{"formula": "initially clean TiN(100) after adsorption of 11.2 Br atoms per nm²", "case": "reaction Br(g) → Br(surface), 0.71 nm² slab cell", "xc": "RPBE//r2SCAN+rVV10", "remark": "not checked against measurements; a rebuilt layer, which a real surface needn't reach", "cumulative average reaction energy up to this coverage, starting from zero [eV]": -2.16}